First-principles data

ordered Ta$_{0.5}$Nb$_{0.5}$W$_{4}$Mo [No. 2] / LDA (remark: doubtful: it includes the strain energy of another functional's geometry) / formation energy: -0.06 eV per atom
NbS [No. 187] / rSCAN (remark: doubtful: it includes the strain energy of another functional's geometry) / formation energy: -1.12 eV per atom
K$_{2}$LaO$_{6}$Ru [No. 225] / LDA / formation energy: -2.05 eV per atom
AsO$_{8}$Sc$_{2}$Ta [No. 65] / r²SCAN / formation energy: -2.85 eV per atom
Rb4Pt2S2TeSe [Cm] / r²SCAN / formation energy: -1.04 eV per atom
Al$_{5}$Mo$_{3}$ [No. 42] / AM05 / formation energy: -0.13 eV per atom
HfIr$_{2}$Sc [No. 139] / RPA@r2SCAN / formation energy: -1.03 eV per atom
Li$_{2}$LuSe$_{4}$Y [No. 10] / r2SCAN+D3(BJ) (remark: doubtful: it includes the strain energy of another functional's geometry) / formation energy: -1.96 eV per atom
CdHg$_{3}$O$_{6}$Zn$_{2}$ [No. 1] / r²SCAN / formation energy: -0.84 eV per atom
CoNb$_{2}$Ni$_{3}$ [No. 166] / GGA-PBEsol / formation energy: -0.21 eV per atom
CuGeSiTa [No. 129] / LDA / formation energy: -0.31 eV per atom
Be$_{4}$HgSe$_{4}$Te [No. 44] / GGA-PBEsol / formation energy: -0.54 eV per atom
AuGeIn$_{2}$Sr [No. 107] / OFR2 / formation energy: -0.53 eV per atom
PtS$_{3}$Se$_{3}$Ti$_{2}$ [No. 156] / HSE06+D3(BJ) / formation energy: -1.10 eV per atom
ScZnZr [No. 129] / HSE / formation energy: -0.23 eV per atom
ZrMoSi6 [P4/mmm] / HSE / formation energy: 0.09 eV per atom
GeRu$_{2}$SiY [No. 107] / AM05 / formation energy: -0.80 eV per atom
ordered Ba$_{0.5}$Sr$_{0.5}$Y$_{2}$O$_{4}$ [No. 216] / HSE / formation energy: -3.43 eV per atom
O$_{6}$PbSrW [No. 149] / GGA-PBEsol / formation energy: -1.98 eV per atom
Cu3Sc3SeS5 [P31m] / optB88-vdW (remark: doubtful: it includes the strain energy of another functional's geometry) / formation energy: -1.27 eV per atom
AuBaMg [No. 187] / LDA / formation energy: -0.49 eV per atom
Ba5SrSe2Te4 [C2/m] / GGA-PBEsol / formation energy: -1.86 eV per atom
PbSeSnTe [No. 31] / rVV10 / formation energy: -0.39 eV per atom
KS$_{2}$Tl [No. 187] / SCAN+rVV10 / formation energy: -0.72 eV per atom